According to B3LYP-D4/C-PCM, TS1 for Zn–Te cleavage by HBr in the ZnTe cluster model Zn(OH)(H2O)2-TeH in aqueous solution (3 further explicit waters, etchant at 1 mol/L, its parts already together, a path on which the metal first binds the new group; at this point: Zn-Br forms) has a Zn-Te distance (bond to the leaving group) of 2.568 Å, a magnitude of the imaginary frequency of 52 cm-1, a Zn-Br distance (forming bond) of 3.134 Å and an angle between the forming bond and the bond to the leaving group of 93 degrees.